| Formula | Symmetry | Functional | Result |
|---|---|---|---|
| intermetallic Y3Pd2Au3 | P-62m | r2SCAN | interband ε2 (0.5 eV) 100; interband ε2 (0.75 eV) 37; interband ε2 (1 eV) 28; interband ε2 (1.25 eV) 23; interband ε2 (1.5 eV) 16; interband ε2 (2 eV) 10 |
| KTl2TcBr8 | P2/m | r²SCAN+rVV10 | site moments (Tl) -0.06 μB; site moments (Tc) 1.93 μB |